tetragonal HfRb2IBr5 (I4mm) by r2SCAN+rVV10 => splitting of the top two valence bands 0.00 eV
rhombohedral SnLi4Sb2 (R-3m), 119Sn Mössbauer effect by DFT (r2SCAN) => chemical isomer shift of tin relative to SnO2 or CaSnO3 3.35 mm/s, Mössbauer quadrupole splitting of tin 0.04 mm/s, electric field gradient Vzz at Sn -0.47 ×10²¹ V/m², Sn-site field-gradient asymmetry parameter 0.00
cubic SnZr7 (Fm-3m) by DFT (r2SCAN) => mean Zr Bader volume 21.7 Å3, mean Sn Bader volume 30.2 Å3
tetragonal Sc2La2BaO7 (P4_2/mnm) by DFT (r2SCAN) => electric field gradient Vzz at Ba -8.45 ×10²¹ V/m², Ba-site field-gradient asymmetry parameter 0.69, absolute value of the nuclear quadrupole coupling constant of barium 48.2 MHz, highest nuclear quadrupole resonance frequency of barium 26.0 MHz, electric field gradient Vzz at La 9.41 ×10²¹ V/m², La-site field-gradient asymmetry parameter 0.98
tetragonal SnAg4Ba2Sb3 (P-4m2) by r2SCAN+rVV10 => real part of the dielectric function at 633 nm 7.3, optical dielectric constant (imaginary part, 633 nm) 8.9
trigonal Zr3HfSb2P2 (P3m1) by DFT (r2SCAN) => modulus of rigidity 73.3 GPa, modulus of elasticity 183 GPa, lateral contraction ratio ν 0.25, mass density 7.45 g/cm^3, modulus of hydrostatic compression 122 GPa, Ranganathan–Ostoja-Starzewski anisotropy index 0.73
monoclinic Na2GeO2(OH)2·5H2O (P2_1) by r2SCAN+rVV10 => electric field gradient Vzz at Ge -7.40 ×10²¹ V/m², Ge-site field-gradient asymmetry parameter 0.41, absolute value of the nuclear quadrupole coupling constant of germanium 35.1 MHz, highest nuclear quadrupole resonance frequency of germanium 5.76 MHz
SrAg2ZrCl8 (P-1) by r2SCAN+rVV10 => electron effective mass at 10° from the c axis 1.5 mₑ, conduction-band effective mass at 11° to the b direction 2.7 mₑ, me* (2° from a*) 14 mₑ
tetragonal NbHg2Br5 (I4mm) by r2SCAN+rVV10 => unscreened plasma frequency 2.18 eV, root mean square (RMS) electron velocity on the Fermi surface 5.02 ×10⁵ m/s, ρλ 71.8 ×10⁻¹⁶ Ω m², lowest plasma frequency ωp 1.13 eV, maximum plasma energy ħω_p 3.43 eV, ρ0λ along the best axis 45.3 ×10⁻¹⁶ Ω m²
MnSb4S7 (C2/m) by r2SCAN+rVV10 => occupation n_3d per Mn atom 5.3, barycentre of the filled part of the Mn 3d band referenced to the valence band edge Ev -3.05 eV, occupation n_5s per Sb atom 1.9, barycentre of the filled part of the Sb 5s band referenced to the valence band edge Ev -8.55 eV, occupation n_5p per Sb atom 2.3, occupation n_3p per S atom 4.7
monoclinic Sn2Rh2Ba (P2_1/c) by DFT (r2SCAN) => occupation n_5p per Sn atom 2.8, Sn 5p-band center vs. EF (occupied states) -2.78 eV
tetragonal GaVIr2 (I4/mmm) by DFT (r2SCAN) => net spin moment 0.12 μ_B/atom
monoclinic MnTlKBr4 (P2_1/m) by r2SCAN+U+rVV10 => electron effective mass 1.10 mₑ
tetragonal Pt9CrMg2 (P4/mmm) by DFT (r2SCAN) => nearest-neighbour bond length d(Cr–Pt) 2.74 Å, minimum Pt–Pt interatomic distance 2.74 Å, nearest-neighbour bond length d(Mg–Pt) 2.76 Å
tetragonal AuIrTi4 (P4/mmm) by DFT (r2SCAN) => density of states at the Fermi level with spin-orbit coupling 0.47 per eV per atom
orthorhombic CuNi3Ge2 (Imma) by DFT (r2SCAN) => energy width ΔE of the hyperbolic window 0.00 eV, mean ε2 over 800–2500 nm (interband only, no Drude term) 26